DFT results

Pd diffusion along the (10-12)[1-210] symmetric tilt grain boundary in hcp Ru
functional: RPBE
remark: the same calculation in r2SCAN missed its lab check
segregation energy from its most stable site in bulk Ru (negative if bound): -0.33 eV